Simulation summary

HISS run on c-BN, boron-site silicon, spin state with total moment 0 μB for defect charge +1 and 1 μB for defect charge 0 (remark: one charge is never the lowest (negative U); from an extrapolated curve; such barriers missed their lab check, and real ones can be far lower) finished: classical electron trapping barrier from configuration-coordinate potential energy curves, defect charge +1 before capture = 0.14 eV, Marcus-theory energy barrier to electron capture, initial charge +1 = 0.17 eV
r2SCAN+rVV10//rev-vdW-DF2 run on the reaction N(CH3)2* → CH3NCH2* + H* on Si/Ti-terminated Ti5Si3(0001) (remark: not checked against measurements; run without spin, with rev-vdW-DF2's change with spin added; the program warned about an electronic state) finished: reaction energy E_rxn, non-interacting separate adsorbates = -1.33 eV
r2SCAN+rVV10 run on amorphous Ta2O5 network, reaction Ta-O + HBr → Ta-Br + H-O of one molecule with one Ta-O bond, site selected as typical, Ta–O distance 1.81 Å, first shell of 5 O for the attacked Ta and 2 Ta for the leaving O, Ta–O–Ta = 141° (remark: this method missed its lab check on reaction energies; a learned potential made the glass; other bonds change too; the search is unsure in glasses with a metal; the molecule splits at another bond first; the attacked bond doesn't fully break; the search may have missed a lower form) finished: reaction energy relative to the gas-phase molecule and the pristine glass (negative = exothermic) = 1.22 eV
LAK on r2SCAN geometries run on amorphous In-Ga-Zn oxide (In:Ga:Zn = 2:1:3), O atom (neighbours Zn at 1.91 Å (which has 4 O), Zn at 1.93 Å (4 O), Zn at 1.96 Å (4 O); 3.11 Å from the defect) at an O vacancy (charge +2; the missing O was bonded to 2 In and 2 Zn; nearest metals Zn at 1.8 Å, In at 2.6 Å, Zn at 2.6 Å, In at 2.7 Å and In at 3.4 Å) (remark: such values missed their lab check; a learned potential made the glass; includes a lasting rearrangement of the glass) finished: ¹⁷O quadrupolar coupling constant C_Q = 2.09 MHz, quadrupolar asymmetry = 0.48
r²SCAN run on InGaZnO4 quenched into the amorphous state at 3 K ps⁻¹, O atom (bonded to 1 In, 1 Ga and 1 Zn; 3.33 Å from the defect) at interstitial H (charge -1; as H on metal; nearest metals In at 1.8 Å, Zn at 2.5 Å, Ga at 2.9 Å, In at 3.1 Å and Ga at 3.1 Å) (remark: not checked against measurements; a learned potential made the glass; usually not the lowest form at this charge; includes a lasting rearrangement of the glass; without the cell's charged background, about 0.2 eV higher per unit of positive charge; with the core hole its sign may differ) finished: initial-state contribution to the O 1s binding energy shift from the average over O atoms in the defect-free film = -0.53 eV, ΔEB(O 1s, initial state) with respect to the same site in the defect-free cell = -0.14 eV
B3LYP-D4/C-PCM run on second intermediate in the aqueous cleavage of the Si-C bond of SiF3-CH2CH2SiH3 (a cluster model of SiC or SiCO) by HF2⁻, 3 further explicit waters, etchant at 1 mol/L, associative path; at this point: adduct finished: r(Si–C_leaving) = 1.923 Å
r²SCAN run on Al7BN8 (space group Cm), interstitial Li, an ordered alloy (remark: this charge state isn't settled) finished: QTAIM charge of the Li atom with the defect in the -1 charge state = 0.85 e
LAK on r2SCAN geometries run on amorphous indium-zinc oxide (5:1 In:Zn), In atom (with a share of the trapped electrons; neighbours O at 2.09, 2.19, 2.27 and 2.56 Å; nearest metal In at 3.20 Å; 1.71 Å from the defect) at an O vacancy with one H 3.4 Å away (charge -1; as H on metal; the missing O was bonded to 3 In and 1 Zn; the metals nearest to the vacant site are In at 1.7 Å, In at 2.0 Å, In at 2.4 Å, In at 2.5 Å and Zn at 3.7 Å) (remark: such values missed their lab check, which had only other elements; a learned potential made the glass; the structure isn't a minimum in HSE06; it may ionize in a larger cell; metals trap two of the electrons, and in HSE06 such forms are almost never as stable as charge +1) finished: indium-115 quadrupolar coupling C_Q = -277 MHz, quadrupolar asymmetry = 0.82
r²SCAN run on amorphous indium-zinc oxide (1:1 In:Zn), O atom (bonded to 2 In and 2 Zn; 3.21 Å from the defect) at interstitial H (charge +1; as a hydroxyl; nearest metals Zn at 2.5 Å, Zn at 2.5 Å, In at 2.6 Å, Zn at 2.9 Å and Zn at 2.9 Å) (remark: such values missed their lab check; a learned potential made the glass) finished: ¹⁷O quadrupolar coupling constant C_Q = 2.55 MHz, quadrupolar asymmetry = 0.33
PBEsol on HSE06 geometries run on GaN/SiO2 heterostructure formed on the polar surfaces of GaN, N vacancy (charge +3; 3.9 Å into the GaN from the interface at the Ga face (0001) of GaN; nearest its centre are Ga at 2.4 Å, Ga at 2.4 Å and Ga at 2.5 Å) in a stack (remark: atoms' shifts narrowly missed their lab check; one small model of the interface; an unsure alignment) finished: initial-state N 1s binding-energy shift caused by the defect, mean over 4 atoms 3.2 Å from the defect's centre, the 2nd highest in value of 3 sorts there = 1.32 eV, defect-induced N 1s XPS binding energy shift in the initial-state approximation for the one atom of the highest-valued of 3 types located 3.2 Å from the center of the defect = 1.45 eV, initial-state Ga 2p XPS shift produced by the defect at a single atomic site 3.2 Å from its center = 1.37 eV, defect-induced N 1s BE shift without final-state effects (mean of 2 atoms 3.3 Å from the defect center) = 1.20 eV, initial-state N 1s XPS shift produced by the defect at a single atomic site 3.4 Å from its center = 1.40 eV
rev-vdW-DF2 run on adsorbed CoH on Co/Si-terminated CoSi2(110) finished: net Bader charge of the adsorbate = -0.31 e, adsorption-induced work function change at a coverage of one adsorbate per 1.21 nm² = 0.00 eV, highest adsorbate normal-mode frequency (harmonic approximation) = 1915 cm⁻¹
LAK with a full core hole on r2SCAN geometries run on amorphous indium-zinc oxide (1:2 In:Zn), O atom (neighbours Zn at 1.94 Å (which has 4 O), Zn at 1.97 Å (4 O), Zn at 2.00 Å (4 O), In at 2.24 Å (6 O)), no defects, quench #5, broadening = 1 eV, energy calibrated to expt. ZnO peak (remark: not checked against measurements; a learned potential made the glass) finished: peak absorption cross section at the oxygen K edge (1st peak out of 2) = 1.02 Mb, O K-edge XAS intensity at the top of peak 2 of 2 (as a cross section) = 0.45 Mb
TASK run on interstitial H near the Al2O3/Al0.25Ga0.75N(0001) interface, Ga-face (0001) Al0.25Ga0.75N against a-Al2O3, interface 1, 4.8 Å into the amorphous side, neighbours 1 O (charge +1) or 1 Al (charge -1) (remark: one site in one model; shallow levels aren't counted) finished: thermodynamically stable charge state for EF at the Al0.25Ga0.75N valence band maximum = 1 e, stable charge q at the Al0.25Ga0.75N conduction-band edge Fermi level position = -1 e
r2SCAN+rVV10 run on hydrogen-terminated silicon (111) with one Si-H bond per top-layer atom, etch step (*Si)SiI3 + HI(g) → *SiH + SiI4(g) (HI breaking the last Si-Si back bond), simulation box with 1.15 nm² in-plane area finished: shift in the out-of-plane dipole per cell relative to the pre-step surface (positive toward vacuum, after reaction and loss of any volatile product) = 0.14 e Å
HISS run on interstitial O near the interface of SiO2 on the polar faces of 4H-SiC, 2.2 Å into the 4H-SiC from interface 2, the C face, (000-1), of 4H-SiC against SiO2, bonded to 3 Si at charge +2, bonded to 1 C + 2 Si at charge -2 (remark: one site in one model; shallow levels aren't counted; includes a wider rearrangement of the stack; involves a charge that breaks a bond of the interface's own; the defect moves or rebonds away from this site; its depth differs with its charge) finished: equilibrium charge state for EF = E_VBM of 4H-SiC = 2 e, equilibrium defect charge with EF aligned to the bottom of the conduction band of 4H-SiC = -2 e
CCSD(T)//ωB97X-D3(BJ) run on reaction of TaCl4F with HF to form TaCl3F2 and HCl in the gas phase (remark: the same calculation in ωB97M-V missed its lab check on activation energies; its basis overbinds saddles with such heavy atoms, so the barrier is probably too low) finished: ΔH‡(298 K) relative to separated reactants on the singlet surface = -4.9 kJ/mol
r2SCAN+rVV10 run on zero-bias MIM junction of FE Hf0.5Zr0.5O2(001) (Pca2_1) with Mo(110) on both sides, 8 cation planes thick, ordered alloy, bcc Mo strained to fit the film, abrupt single-domain model, polarization counted from cubic fluorite, with Nb in place of the metal of the electrode's first plane at its top interface, polarized away from the top interface, at the interface that the polarization points toward (remark: not checked against measurements) finished: interlayer spacing between the last cation layer of the film and the first electrode layer = 2.55 Å, out-of-plane buckling of the electrode's atomic layer adjacent to the film = 0.36 Å, electrode Bader charge (half nearest the interface) = 0.22 e/nm², mean Bader charge q_Bader of the film's outermost O = -1.26 e, maximum height of the film's O atoms above its outermost cation plane = 1.13 Å
rev-vdW-DF2//r2SCAN+rVV10 run on BF3 adsorbed on aminated monoclinic HfO2 (001) with surface densities of 3.8 bridging NH2 and 3.8 bridging OH per nm², undissociated, 0.95 molecules/nm² (remark: not checked against measurements; the surface is metastable, as it has a lower form) finished: E_ads (negative for stable adsorption) = -1.38 eV
HSE run on rutile TiO2 (space group #136), titanium-site tungsten, charge 0, spin 1, about Cs symmetry, nucleus: W with 6 O at 1.87 to 1.99 Å, part of the defect, 3.61 Å from the atom with the most spin (remark: transition-metal guests' couplings missed their lab check; much of the isotropic part may be the PAW potential's error; the PAW potential made test molecules' isotropic parts too large; the orbital term is left out, and may be large; the isotropic part lacks core polarization; in a test radical the isotropic part was over 25% off the all-electron value) finished: ¹⁸³W A-tensor principal component with the smallest absolute value = -31.6 MHz, tungsten-183 principal hyperfine parameter (middle by magnitude) = -34.5 MHz, A(¹⁸³W) principal value (largest in magnitude) = -77.3 MHz
r²SCAN run on TiSi2 (space group #63), C49 structure, axes a < c < b, uniaxial tension along [100], other stresses relaxed (remark: past the first instability in r2SCAN) finished: minimum acoustic wave modulus ρv_min² (15% strain in tension) = -14.5 GPa
r2SCAN+rVV10 run on adsorbed Mo(CO)6 on bare Pd(111), undissociated, 0.95 molecules/nm² (remark: at best metastable, as a reacted form is lower in r2SCAN+rVV10) finished: energy cost of deforming the surface to its adsorbed geometry = 0.23 eV, deformation energy of the adsorbate = 2.41 eV, interaction term of the adsorption energy, with adsorbate and surface in their deformed geometries = -5.51 eV, nonlocal vdW term of the adsorption energy = -0.96 eV
r2SCAN+rVV10//rev-vdW-DF2 run on the reaction HCHO* → HCO* + H* on Mo(110) precovered with 10.7 O per nm², 1.12 nm² cell (remark: the same calculation in rev-vdW-DF2 missed its lab check on clean surfaces' barriers; the layer has a lower arrangement that the search missed) finished: forward activation barrier from the adsorbed reactant = 0.88 eV, ΔETS relative to the clean surface (gas-phase reference for both) = 0.85 eV
DD-r2SCAN run on rutile GeO2, germanium-site mercury, lowest-energy configuration for each charge state (remark: the supercell may bias an open shell's anisotropy; not checked against measurements) finished: rate of change of the formation energy with equibiaxial tensile strain in (001), charge -1, Fermi level at the top of the valence band = -357 meV/%, dE^f/dε under [100] uniaxial tension, charge state -1, EF = EV = -93 meV/%
GGA-PBEsol run on WSi2, [1-11] step on the (110) surface, C11b structure, unreconstructed single-layer step from the (4 3 -1) vicinal with 13.7 Å terraces, PBEsol lowest-energy edge termination at midway chemical potentials, least-coordinated atom Si (5 neighbours), stoichiometric (remark: the same calculation in r2SCAN+rVV10 missed its lab check) finished: E_step per period along the step = 454 meV, step formation energy β per unit length = 100.5 meV/Å